First-principles data

r2SCAN+D3(BJ) predicts that BiS2 (P21) has a volume of 24.0 Å³ per atom.